α-cristobalite SiO₂(101) with a single-silanol density of 4.9 nm⁻², band of the bend of CH bonded to two C and Ru (mixed with the C-C stretch of CH bonded to two C and Ru; the 4th highest in wavenumber of 5 such; 2 modes per cell) at the reacting site after the step O-H* + RuCp2 → O-Ru(C5H5)* + CpH, 1.6 nm² cell / GGA-PBEsol (remark: not checked against measurements; the product may have lower forms; rough, from few k-points) / IR band intensity per simulation cell (sum over both field directions parallel to the surface) 23 km/mol
(2×1) reconstruction of clean Si(001), band of the bend of SiH bonded to C and two Si (mixed with the skeletal bend at C bonded to four Si; C-Si stretch of SiH2 bonded to C and Si; the highest in wavenumber of 3 such; one mode per cell) at the reacting site after the step Si2H6(g) → Si2H5* + H* (at the two atoms of one dimer (bare Si and bare C)), 2.4 nm² cell / GGA-PBEsol (remark: not checked against measurements; the product may have lower forms) / integrated IR absorption intensity per cell, polarised along the surface normal 12 km/mol
β-Si3N4(0001) with 6.0 NH2 and 6.0 NH per nm², band of the O-C stretch of CH3 bonded to O (3 modes per cell) at the reacting site after the step N-H* + Hf(OMe)4 → N-Hf(OMe)3* + MeOH, 1.5 nm² cell / r²SCAN+rVV10 (remark: not checked against measurements; the product may have lower forms) / integrated IR absorption intensity per cell, polarised along the surface normal 180 km/mol
hydroxylated monoclinic HfO₂(001) (bridging OH density 7.6 nm⁻²), band of the skeletal bend at Hf bonded to three Cl and three O (mixed with the bend of OH bonded to three Hf; antisymmetric Hf-O stretch of O bonded to three Hf; one mode per cell) at the reacting site after the step O-H* + HfCl4 → O-HfCl3* + HCl, 1.1 nm² cell / GGA-PBEsol (remark: not checked against measurements; the product may have lower forms; less sure, as it couples to atoms that were held; rough, from few k-points) / IR band intensity per simulation cell (sum over both field directions parallel to the surface) 650 km/mol
otherwise H-covered Ge(001)-2×1, band of the bend of GeH bonded to two Ge (the lower in wavenumber of 2 such; one mode per cell) at the reacting site after the step GeH3* → GeH* + H2(g) (at the two atoms of one dimer (Ge-GeH3 and Ge-H)), 2.6 nm² cell / r²SCAN+rVV10 (remark: not checked against measurements; this method's intensities are noisy on Si and Ge, and weak ones by twofold or more; the product may have lower forms) / integrated IR absorption intensity per cell, polarised along the surface normal 0.0 km/mol
hydroxylated α-Al₂O₃(0001) slab bearing 15.3 bridging OH per square nanometer of surface, band of the C-C stretch of CH bonded to two C (the higher in wavenumber of 2 such; one mode per cell) at the reacting site after the step O-H* + Hf(MeCp)2Me(OMe) → O-Hf(MeCp)2(OMe)* + CH4, 1.4 nm² cell / GGA-PBEsol (remark: not checked against measurements; the product may have lower forms; rough, from few k-points) / IR band intensity per simulation cell (sum over both field directions parallel to the surface) 3.2 km/mol